First-principles data

Task: estimate the LDA result for ScIn₃O₄Cl₂Br₂ [Fmm2].
Answer: alloy formation enthalpy from the Pmm2 parent compounds Sc₂O₂ClBr and In₂O₂ClBr 23.74 meV per atom

Task: estimate the r²SCAN result for Al₃InAs₄ [P-43m] (P = 6 GPa).
Answer: static dielectric constant 10.6

Task: estimate the SevenNet-l3i5 (machine-learned potential) result for YAuZn₂Ga [I-4m2].
Answer: E_f -0.47 eV per atom

Task: estimate the PET-MAD-S 1.6 (machine-learned potential) result for RbC₂N₂Br [C2/m].
Answer: E_f -0.02 eV per atom

Task: estimate the GGA-PBEsol result for TiNbSi₂ [C2/m].
Answer: lowest optical phonon frequency at Γ (imaginary shown as negative) 28.70 1/cm

Task: estimate the GGA-PBEsol result for Ca3W2N6 [I4/mmm] (-3.6% biaxial strain in the (001) plane, other dimensions held) (remark: without LO-TO splitting).
Answer: ω_max(Γ) 933 1/cm

Task: estimate the r2SCAN+SOC result for SrAu₂PdGe [Imm2].
Answer: average volume per atom 20.9 Å3/atom

Task: estimate the HSE06 result for Ra₂SrS₃ [Immm].
Answer: E_f -2.17 eV per atom

Task: estimate the r²SCAN result for ZrInSe [P4/nmm].
Answer: E_f -0.91 eV per atom

Task: estimate the PET-OMat-S (machine-learned potential) result for HfZr₂VN₄ [P3m1].
Answer: c44 76.78 GPa, Poisson's ratio (Voigt–Reuss–Hill average) 0.295, polycrystalline P-wave velocity 6.779 km/s, S-wave velocity of the polycrystalline material 3.656 km/s and θD from the mean sound velocity 543.8 K

Q: What does GGA-PBEsol give for Ga₃InS₆ [R3]?
A: The reciprocal of the direction-averaged inverse hole effective mass is 0.583 m_0, the Voigt–Reuss–Hill shear modulus is 28.69 GPa, the Hill-averaged Young's modulus is 77.75 GPa, the c11 is 145.1 GPa and the c12 is 81.98 GPa.

Q: What does r²SCAN give for AgLa2C3O9F [P-6m2]?
A: The average volume per atom is 12.4 Å3/atom.